{"compound": "Cu7Au5", "space_group": "#12", "system": "neutral vacant gold site (next to 5 Au and 7 Cu), 36-atom supercell", "method": "r2SCAN", "mean outward relaxation of the nearest neighbours around the defect [Å]": -0.060, "maximum displacement of a host atom from its unrelaxed position [Å]": 0.142}
{"compound": "Hf2Ta5MoC6", "space_group": "P1", "system": "neutral Mo-on-Hf antisite (site 2 of 2), 28-atom cell", "method": "r2SCAN", "mean outward relaxation of the nearest neighbours around the defect [Å]": -0.038, "maximum displacement of a host atom from its unrelaxed position [Å]": 0.047}
{"compound": "fluorite uranium(IV) oxide", "system": "neutral vacant oxygen site, 24-atom supercell", "method": "PBEsol", "mean outward relaxation of the nearest neighbours around the defect [Å]": 0.025, "maximum displacement of a host atom from its unrelaxed position [Å]": 0.080}
{"compound": "GaAu2Ba5", "space_group": "#140", "system": "neutral vacant barium site (8-fold site), 32-atom supercell", "method": "r2SCAN", "mean outward relaxation of the nearest neighbours around the defect [Å]": -0.202, "maximum displacement of a host atom from its unrelaxed position [Å]": 1.159}
{"compound": "Pt3S2Se2Te2", "space_group": "#8", "system": "neutral vacant tellurium site (site 2 of 2), 36-atom supercell", "method": "r2SCAN+D3(BJ)", "mean outward relaxation of the nearest neighbours around the defect [Å]": -0.016, "maximum displacement of a host atom from its unrelaxed position [Å]": 0.138}
{"compound": "Sc3SiC", "space_group": "#221", "system": "neutral vacant carbon site, 35-atom supercell", "method": "r2SCAN", "mean outward relaxation of the nearest neighbours around the defect [Å]": 0.017, "maximum displacement of a host atom from its unrelaxed position [Å]": 0.026}
{"compound": "Si (elemental silicon)", "space_group": "#17", "system": "neutral silicon vacancy (site 3 of 7), 72-atom supercell", "method": "HSE06", "mean outward relaxation of the nearest neighbours around the defect [Å]": -0.205, "maximum displacement of a host atom from its unrelaxed position [Å]": 0.486}
{"compound": "Ru2PbO6", "space_group": "#162", "system": "neutral vacant oxygen site, 27-atom supercell", "method": "r2SCAN", "mean outward relaxation of the nearest neighbours around the defect [Å]": -0.056, "maximum displacement of a host atom from its unrelaxed position [Å]": 0.202}